formula & symmetry & case & method & remark & result & measured \\
\hline
SrCaAg$_{2}$As$_{2}$ & P-3m1, #164 & - & r²SCAN & doubtful: the gap is so narrow that the bands may be crossed or inverted & calculated band gap 0.08 eV & - \\
magnesium metatitanate (MgTiO$_{3}$) & Cmcm, #63 & - & HSE06 & - & calculated band gap 3.57 eV & MgTiO3 (geikielite, R-3): band gap = 3.7 eV \\
CoCuPtAl$_{2}$ & Pmn2$_{1}$, #31 & (2,2) superlattice & PET-OMat-S (machine-learned potential) & - & shear modulus (Hill average) 63.09 GPa; Young's modulus (Hill average) 165.5 GPa; Poisson's ratio (Hill average) 0.312; longitudinal speed of sound in a polycrystal 5.015 km/s; transverse speed of sound in a polycrystal 2.622 km/s; elastic Debye temperature 367.2 K & - \\
Ba$_{3}$PtPd$_{4}$Au$_{4}$ & C2/m, #12 & (1,1) superlattice & PBEsol & - & volume 20.8 Å³ per atom & - \\
Li$_{2}$MnBr$_{4}$ & Cmmm, #65 & - & WC & - & volume 23.0 Å³ per atom & - \\
CrHfCN & I-4m2, #119 & (1,1) superlattice & HSE06 & - & density of states within about 0.4 eV of the Fermi level 0.124 states/eV per atom; spin polarisation near the Fermi level 14.06 %; largest spin moment on one atom 2.524 μB & - \\
Zr$_{8}$FeNiCo$_{2}$ & P42$_{1}$2, #90 & (2,2) superlattice & EAM (force field) & doubtful: it relaxed to a cell whose proportions differ from the given one's by over 8% & bulk modulus 128 GPa & - \\
HfRh$_{2}$AsP & P3m1, #156 & (1,1) superlattice & r²SCAN & - & density 9.977 g/cm³; mean distance to the nearest neighbour 2.419 Å; lattice constant a 3.934 Å; lattice constant c 6.086 Å; mean distance from P to its 7 nearest neighbours 2.492 Å; mean distance from As to its 7 nearest neighbours 2.564 Å & - \\
TaNbMn2Ni4 & P4/mmm & 1 + 1 superlattice & PBEsol+SOC & - & density of states within about 0.4 eV of the Fermi level 0.821 states/eV per atom; largest spin moment on one atom 2.317 μB; largest orbital moment on one atom, in size 0.024 μB & - \\
Co3Cu & Imm2 & - & PBEsol & - & density of states within about 0.4 eV of the Fermi level 1.079 states/eV per atom; spin polarisation near the Fermi level -64.11 %; largest spin moment on one atom 1.571 μB & - \\
Cu4Ge2TeSSe4 & Cm & 1 + 1 superlattice & r²SCAN & - & median energy of the optical transitions 2.424 eV & - \\
CaMgPN$_{3}$ & Cm, #8 & (1,1) superlattice & r²SCAN & - & mean distance from Mg to its 4 nearest neighbours 2.231 Å; mean distance from Ca to its 4 nearest neighbours 2.303 Å & - \\
GaBiAl$_{2}$O$_{6}$ & R3, #146 & (1,1) superlattice & mTASK & - & hole mass (harmonic mean over directions) 1.738 m_e & - \\
PdRu & P-6m2, #187 & (1,1) superlattice & LAK & - & density of states within about 0.4 eV of the Fermi level 1.346 states/eV per atom & - \\
δ-Pd$_{2}$Al$_{3}$ & - & - & HSE06 & - & density of states within about 0.4 eV of the Fermi level 0.197 states/eV per atom & - \\
chalcopyrite copper aluminum telluride & - & - & HSE06 & - & electron effective mass 0.14 electron masses & - \\